We ran DFT (r2SCAN) on the (010) surface plane of monoclinic ZrO2 in P2_1/c, #14 (7.9 Å film) and found that its CBM depth below vacuum is 1.26 eV. In the lab, ZrO2 (phase not stated) shows an electron affinity of 2.5 eV.

We ran HSE06@PBE on an ultrathin sheet of Pt2HfSe6 in C2/m, #12 (1 layer) and found that its CBM depth below vacuum is 4.30 eV.

When the (11-20) surface plane of Bi2Mg2Ca in P-3m1, #164 (4.8 Å film) is calculated with hybrid DFT (HSE06), the CBM depth below vacuum is 3.11 eV.

When an ultrathin sheet of ordered InI0.5Cl0.5 is calculated with rSCAN, the CBM depth below vacuum is 2.84 eV.

We ran DFT (PBEsol) on the (100) surface plane of Cu2SrO3 in Cmmm, #65 (7.8 Å film) and found that its CBM depth below vacuum is 4.24 eV.

When the (110) surface plane of GaAs (12.2 Å film) is calculated with HSE06@PBE, the CBM depth below vacuum is 3.77 eV. In experiments on it, the electron affinity is 4.07 eV (single crystal, (110) face, photoelectric threshold minus gap).

When an ultrathin sheet of InS is calculated with DFT (PBE), the CBM depth below vacuum is 3.76 eV.

When an ultrathin sheet of GeS is calculated with DFT (LDA), the CBM depth below vacuum is 3.54 eV.

When the (11-20) surface of InGaPSb in P3m1 (4.3 Å film) is calculated with DFT (PBE), the CBM depth below vacuum is 3.79 eV.

When the (010) surface plane of HfCaRb2Se4 in C2/m, #12 (8.1 Å film) is calculated with DFT (LDA), the CBM depth below vacuum is 2.45 eV.

We ran PBEsol+D3 on the (001) surface of rock-salt ZnO in Fm-3m (10.8 Å film) and found that its CBM depth below vacuum is 3.76 eV. When ZnO (wurtzite, P63mc) is measured, the electron affinity is 4.35 eV.

When an ultrathin sheet of r-BN in R3m, #160 (2 layers) is calculated with rev-vdW-DF2 (remark: doubtful), the CBM depth below vacuum is 1.65 eV. Experiment gives BN (cubic, F-43m) an electron affinity of -0.3 eV.

We ran DFT (PBE) on the (101) surface plane of tetragonal PtS (15.3 Å film) and found that its CBM depth below vacuum is 5.06 eV.

When the (101) surface plane of InTe in I4/mcm, #140 (5.4 Å film) is calculated with DFT (PBEsol), the CBM depth below vacuum is 4.12 eV.

When the (100) surface plane of ordered AlP0.4As0.6 in I-4m2, #119 (5.9 Å film) is calculated with r2SCAN+rVV10, the CBM depth below vacuum is 5.16 eV.

We ran PBE0@PBE on the (010) surface of Zn2SSe in Pmc21 (6.8 Å film) and found that its CBM depth below vacuum is 3.23 eV.

When the (110) surface plane of ordered Sc0.5In0.5N in P4/mmm, #123 (11.3 Å film) is calculated with DFT (PBE), the CBM depth below vacuum is 3.50 eV.

When the (010) surface of Ca2SnO4 in Pbam (9.7 Å film) is calculated with PBE+rVV10L, the CBM depth below vacuum is 2.51 eV.

When a sheet of HfZr2S6 in C2/m (2 layers) is calculated with HSE06@PBE, the CBM depth below vacuum is 4.90 eV.

We ran hybrid DFT (HSE06) on the (11-20) surface plane of Cd2AsCl in P3m1, #156 (8.9 Å film) and found that its CBM depth below vacuum is 4.09 eV.

When the (001) surface plane of tetragonal WSrO4 (8.9 Å film) is calculated with DFT (PBEsol), the CBM depth below vacuum is 2.83 eV.

When the (11-20) surface plane of InLiAsCl in R3m, #160 (6.3 Å film) is calculated with revPBE, the CBM depth below vacuum is 3.84 eV.

When the (11-20) surface plane of ordered MgCl1.5Br0.5 in P-6m2, #187 (4.3 Å film) is calculated with DFT (PBEsol), the CBM depth below vacuum is 3.39 eV.

When a (0001)-cut slab of Si3N4 (about 7 Å thick, with Sb for the outermost N) is calculated with DFT (LDA), the CBM depth below vacuum is 3.93 eV.

When an ultrathin sheet of Sn3S2Se4 in C2/m, #12 (1 layer) is calculated with HSE06@PBE, the CBM depth below vacuum is 5.02 eV.

We ran SCAN on the (111) surface plane of antifluorite Li2Te (11.2 Å film) and found that its CBM depth below vacuum is 1.47 eV.

We ran rev-vdW-DF2 on an ultrathin sheet of ordered HfS0.5Se1.5 in Pm, #6 (1 layer) and found that its CBM depth below vacuum is 5.21 eV.

We ran DFT (PBE) on the (11-20) surface plane of ordered Cd0.25Hg0.25Zn0.5S in P3m1, #156 (8.0 Å film) and found that its CBM depth below vacuum is 4.34 eV.

We ran DFT (PBEsol) on the (11-20) surface plane of ordered In0.5Al0.5As0.5Sb0.5 in R3m, #160 (6.5 Å film) and found that its CBM depth below vacuum is 4.76 eV.

We ran DFT (LDA) on an ultrathin sheet of ordered GaTe0.5Se0.5 in R3m, #160 (2 layers) (remark: doubtful) and found that its CBM depth below vacuum is 4.64 eV.

When the (100) surface plane of NbTaMgO6 in P-42_1m, #113 (4.7 Å film) is calculated with DFT (PBEsol), the CBM depth below vacuum is 4.96 eV.

When the (110) surface plane of zircon-type VYO4 (5.0 Å film) is calculated with hybrid DFT (HSE06), the CBM depth below vacuum is 3.93 eV.